{"formula": "zinc-blende ZnS", "sg": "F-43m", "case": "interstitial Fe", "xc": "DD-RSH-CAM", "remark": "a lower state may be missing; this method missed its lab check on levels", "ZPL (h⁺ capture at q = +1) [eV]": 2.63, "reorganisation energy λ for hole capture by a centre of charge +1 [eV]": 0.49, "avg. phonon energy (h⁺ capture at q = +1) [meV]": 34, "Huang–Rhys factor S (lower bound, hole capture, q = +1)": 14.4, "classical activation energy for non-radiative capture of a hole by the defect with charge +1 [eV]": 2.32, "free-to-bound emission peak (radiative hole capture, initial q = +1) [eV]": 2.14}
{"formula": "alpha-Al2O3", "case": "complex of fluorine on the oxygen site and magnesium on the aluminum site, charge -1, spin 1/2, about C1 symmetry, nucleus: Mg with 1 F at 1.94 Å and 5 O at 1.95 to 2.16 Å, part of the defect, 3.49 Å from the atom with the most spin", "xc": "HSE06", "remark": "this charge is never the stable one; the isotropic part lacks core polarization", "²⁵Mg HFC principal component Aii (smallest in magnitude) [MHz]": -10.4, "²⁵Mg HFC principal component Aii (middle in magnitude) [MHz]": -10.4, "largest-magnitude principal value of the ²⁵Mg hyperfine tensor [MHz]": -13.0}
{"formula": "surface reaction MoOCl4* + SiI3* → MoOCl3* + SiClI3* on the mixed Mo/Si-terminated (110) surface of tetragonal MoSi2", "xc": "rev-vdW-DF2", "remark": "this method puts whole depositions too far uphill", "ΔE_rxn (species adsorbed separately) [eV]": -0.24}
{"formula": "cubic BAs", "sg": "F-43m", "case": "sulfur on the arsenic site, zero net charge, N↑ − N↓ = 1", "xc": "HSE06", "remark": "from a small supercell, whose images affect the defect strongly", "interatomic separation r(S-B) for the 3 B atoms closest to S [Å]": 1.95, "separation between sulfur and its 4th closest neighboring boron atom [Å]": 2.55}
{"formula": "HfO2(-111) (monoclinic, hydroxylated, 2.3 terminal OH nm⁻² + 2.3 bridging OH nm⁻²)", "case": "F atom (bonded to Si, and to Hf of the surface) of intact adsorbed SiMe3F, adsorbate coverage of 0.76 per nm²", "xc": "r2SCAN ΔSCF on r2SCAN+rVV10 geometries", "remark": "not checked against measurements; at best metastable, as a reacted form is lower", "core-level F 1s binding-energy shift (relative to F bonded to Si in gaseous SiMe3F) [eV]": 0.37, "initial-state part of the F 1s shift (relative to F bonded to Si in gaseous SiMe3F) [eV]": 1.94, "final-state (screening) part of the F 1s shift (relative to F bonded to Si in gaseous SiMe3F) [eV]": -1.57}
{"formula": "bare Ir(111) surface", "case": "band of the umbrella of CH3 bonded to C (2 modes per cell) at the reacting site before the step ZnEt* → Zn* + Et* (earlier: ZnEt2 dissociates at its bond to Et), cell area 1.0 nm²", "xc": "r2SCAN+rVV10", "remark": "such values missed their lab check in r2SCAN+rVV10; noisy force constants", "intensity-weighted mean harmonic frequency [cm^-1]": 1387, "harmonic frequency ω of the deuterated analog (D for H) [cm^-1]": 1055}
{"formula": "a single Zn adatom at a close-packed step of Al(100)", "xc": "transition-state theory on r2SCAN+rVV10", "remark": "this method missed its lab check on barriers", "k_terrace per path for hopping (T = 25 °C) [s⁻¹]": 4.8, "k_terrace per path for hopping (T = 100 °C) [s⁻¹]": 1300, "k_terrace per path for hopping (T = 250 °C) [s⁻¹]": 750000, "k_terrace per path for hopping (T = 400 °C) [s⁻¹]": 2.6e+07}
{"formula": "low-cristobalite SiO2 (101) facet terminated by single silanols at 4.9/nm²", "case": "Hf atom (in C2H7Cl2HfN2; bonded to 2 N and 2 Cl, and to 2 O of the surface) of the adsorbed product of the step O-HfCl3* + Me2NNH2 → O-HfCl2(NHNMe2)* + HCl (earlier: HfCl4 binds at O-H and loses Cl as HCl), adsorbate coverage of 0.61 per nm²", "xc": "HSE06 ΔSCF on r2SCAN+rVV10 geometries", "remark": "not checked against measurements; the product may have lower forms; less sure for a transition metal in a compound", "shift in Hf 4f7/2 core ionisation energy relative to hafnium attached to 4 Cl in HfCl4 gas [eV]": -1.93}
{"formula": "amorphous In-Ga-Zn oxide (In:Ga:Zn = 2:1:3)", "case": "O atom (bonded to 1 In, 1 Ga and 1 Zn; 3.00 Å from the defect) at an O vacancy holding one H (charge -1; as H on metal; the missing O was bonded to 2 In and 2 Zn; nearest metals In at 1.4 Å, In at 2.3 Å, Zn at 2.4 Å, Zn at 3.1 Å and Zn at 3.1 Å)", "xc": "LAK on r2SCAN geometries", "remark": "such values missed their lab check; a learned potential made the glass; it may ionize in a larger cell; metals trap two of the electrons, and in HSE06 such forms are almost never as stable as charge +1", "¹⁷O quadrupole coupling constant (C_Q) [MHz]": 4.49}
{"formula": "otherwise H-covered 3C-SiC(001)-2×1", "case": "reaction SiCl2(g) + CH3* → CH2(SiHCl2)* (insertion in a surface bond) at a surface Si atom, a neighbouring Si bears H, 1.52 nm² cell", "xc": "r2SCAN+rVV10", "remark": "not checked against measurements", "ΔE‡ (from the adsorbed state) [eV]": 1.82, "relative energy of the transition state (zero = separated reactants) [eV]": 1.37, "reverse activation energy [eV]": 3.31, "max(Ej − Ei) over all states i and later states j of the reaction path [eV]": 1.82}
{"formula": "an extra Ta atom in amorphous Si3N4", "case": "Fermi level at mid-gap", "xc": "r²SCAN", "remark": "not checked against measurements; a learned potential made the glass; the guest binds to a flaw of the glass in some cells", "q of the most stable charge state [e]": 1}
{"formula": "low-k organosilicate glass (SiCOH) with a 1:3 CH3:Si ratio (Si30C10O55H30 supercell)", "case": "reaction Si-O + HBr → Si-Br + H-O of one molecule with one Si-O bond, representative scissile bond of 1.62 Å, attacked Si center 4-fold coordinated by O, departing O 2-fold by Si with a bond angle of 137°", "xc": "transition-state theory on r2SCAN+rVV10", "remark": "not checked against measurements; the glass is a bond-switching model; rough, as the saddle's unstable mode wasn't resolved; the attacked bond doesn't fully break; no tunnelling or back reaction", "common logarithm of the preexponential factor A in s⁻¹ (T = 25 °C, zero-point contribution included)": 10.8, "log10 of the reaction rate constant k in s⁻¹ at 400 °C, starting from the molecular precursor state beside the bond": 1.1, "reaction rate per bond at 400 °C in equilibrium with a gas reservoir at 1 bar (log10 of the value in s⁻¹)": -6.5, "common logarithm of the preexponential factor A in s⁻¹ (T = 400 °C, zero-point contribution included)": 11.6, "log10 of the reaction rate constant k in s⁻¹ at 900 °C, starting from the molecular precursor state beside the bond": 5.9, "reaction rate per bond at 900 °C in equilibrium with a gas reservoir at 1 bar (log10 of the value in s⁻¹)": -1.4}
{"formula": "inward diffusion of B at the C49-TiSi2(021) surface terminated by Si", "case": "axes a < c < b, 1.2 B atoms/nm², from its most stable site up to 2.37 Å deep to that 2.37 to 4.73 Å deep", "xc": "RPBE on rescaled rev-vdW-DF2 geometries", "remark": "not checked against measurements; the real surface would probably be partly covered by its own adatoms; metastable, as a structure with a displaced host atom lies lower; the saddle leads to a state with a displaced host atom; not the effective barrier, as the route passes a lower minimum that would trap the atom", "ETS − EIS without zero-point energy [eV]": 0.97}
{"formula": "a free-standing (111) film of 6 cation layers cut from polar orthorhombic (Pca21) Hf0.5Zr0.5O2", "case": "polar axis c, Hf and Zr in alternate planes, with 1 × (OH⁻ added on the positive face and H⁺ added on the negative face), doped with 2 Gd for Hf and 1 O vacancy per 45 Å² cell, dopants in the outermost cation layer at the polarization's negative face", "xc": "LDA on r2SCAN+rVV10 geometries", "remark": "not checked against measurements; includes a lasting rearrangement of the host", "solution energy relative to bixbyite Gd2O3 and monoclinic HfO2 [eV per Gd]": -0.624}
{"formula": "complex of hydrogen with silicon-site nitrogen close to where Si4O5N2 meets (001)-oriented Si", "case": "z = 2.1 Å into Si, with z = 0 at interface 1", "xc": "TASK", "remark": "one site in one model; one charge is only metastable; the passivant doesn't stay bonded at the defect; the defect moves or rebonds away from this site; includes a wider rearrangement of the stack; its rebonding leaves an atom further out short of a bond; its depth differs with its charge; the same calculation in HSE06 missed its lab check", "Et − Ev (0/-1), Si [eV]": 2.69}
{"formula": "GeS2 in non-crystalline form", "case": "one CH4 molecule, at the bottleneck in one periodic cell, closest contact 2.69 Å between H of the gas and S of the glass, opening centred 2.02 Å from the nearest atom of the undisturbed structure", "xc": "r2SCAN+rVV10", "remark": "a learned potential made the glass; the top is approximate, as no saddle converged", "jump distance [Å]": 4.6, "largest net atomic displacement in the glass network on barrier crossing [Å]": 0.5, "single-hop migration barrier from the shallower site (coarser settings) [eV]": 0.41, "single-hop migration barrier from the deeper site (coarser settings) [eV]": 0.72}